* P1 Sc1 Sr1(1 0 0) surface in P4/nmm, 16.6 Å film: r2SCAN+SOC work function 3.15 eV
* Bi4 Pt2 Rh1, (001) film, about 12 Å thick (on the ordered crystal's own axes), with As for the outermost Bi: HISS+SOC work function 5.01 eV
* Ca3 Zn4(0 1 0) surface in Immm, 6.6 Å film: DFT-r2SCAN work function 3.13 eV
* CaLa2Pd in Pnma, (110) surface, 9.0 Å film: DFT-r2SCAN work function 2.70 eV
* SrRu2GeAs in I4mm, (100) surface, 8.5 Å film: DFT (LDA) work function 4.22 eV
* Co5GeSi4 in P4/m, (101) surface, 9.7 Å film: DFT-r2SCAN work function 4.74 eV
* LaRhSn3 in I4mm, (100) surface, 9.5 Å film: optPBE-vdW work function 4.23 eV
* Nb3 Si2(1 0 1) surface in P4/mbm, 10.8 Å film: DFT-HSE06 work function 3.76 eV